DFT results

AuCu3-type MgPd3 by PET-OMat-S (machine-learned potential) => formation energy -0.48 eV/atom